Formula, Space group, System, Method, Remark, Result
La₂Pd₅Ge₂, "P4/mmm, no. 123", "neutral V_Pd (14-fold site), 36-site supercell", PBEsol, -, density of states within about 0.4 eV of the Fermi level 0.511 states/eV per atom
1T-titanium disulfide, "P-3m1, no. 164", "Zr_Ti, site fraction 1/9", HSE06, doubtful: it includes the strain energy of another functional's geometry, substitution energy -0.62 eV